Calculated properties

* ScTi3Co4 (space group No. 123): DFT (r2SCAN) CIE L* 76, CIELAB a* 1, b* (CIELAB color) -5, colour coordinate C* (CIELAB) 5
* TaCoIr2 (space group No. 123): DFT (r2SCAN) CIE L* 79, CIELAB a* 1, b* (CIELAB color) -4, colour coordinate C* (CIELAB) 4
* Sr3Au2Zn3 (space group No. 63): DFT (r2SCAN) CIE L* 84, CIELAB a* 2, b* (CIELAB color) 8, colour coordinate C* (CIELAB) 8
* Th5Ge4As (space group I4/m): DFT (r2SCAN) CIE L* 70, CIELAB a* -1, b* (CIELAB color) -2, colour coordinate C* (CIELAB) 2
* Ti3Ru4Al (space group No. 47): DFT (r2SCAN) CIE L* 80, CIELAB a* 0.00, b* (CIELAB color) -2, colour coordinate C* (CIELAB) 2
* BaTaRuAs2 (space group I-4m2): DFT (r2SCAN) CIE L* 68, CIELAB a* -1, b* (CIELAB color) -2, colour coordinate C* (CIELAB) 2
* InTeS (space group No. 63): r²SCAN+rVV10 CIE L* 66, CIELAB a* -4, b* (CIELAB color) -2, colour coordinate C* (CIELAB) 5
* Pd3Se4 (space group No. 166): r²SCAN+rVV10 CIE L* 88, CIELAB a* -1, b* (CIELAB color) 4, colour coordinate C* (CIELAB) 4
* YCoIrB2 (space group No. 119): DFT (r2SCAN) CIE L* 72, CIELAB a* -1, b* (CIELAB color) 3, colour coordinate C* (CIELAB) 4
* SrCuAu2 (space group R-3m): DFT (r2SCAN) CIE L* 79, CIELAB a* 5, b* (CIELAB color) 7, colour coordinate C* (CIELAB) 9
* MgPt2Zn3 (space group No. 191): DFT (r2SCAN) CIE L* 84, CIELAB a* -1, b* (CIELAB color) 6, colour coordinate C* (CIELAB) 6
* YPt3Si (space group I4mm): DFT (r2SCAN) CIE L* 78, CIELAB a* 1, b* (CIELAB color) -1, colour coordinate C* (CIELAB) 1